Formula	Symmetry	System	Theory	Result
tetragonal Sc-Pd-In compound ScPd$_5$In$_2$	I4/mmm	neutral Sc$_{\mathrm{In}}$ center, 32-atom cell	r2SCAN+SOC	density of states within about 0.4 eV of the Fermi energy 0.314 states/eV per atom
orthorhombic IrSbS	Pca2$_1$	-	evGW0@PBEsol	calculated electronic band gap 1.43 eV
hexagonal titanium palladium germanide TiPdGe(11$\bar{2}$0)	P6$_3$mc	4.2 Å film	PBEsol	surface energy 1.61 J/m^2
Cd2HgZnS4	Pmm2	neutral Zn-on-Cd antisite, 32-atom cell	HSE06	calculated maximum gap around the Fermi energy 1.738 eV; calculated highest occupied to lowest unoccupied eigenvalue gap 1.738 eV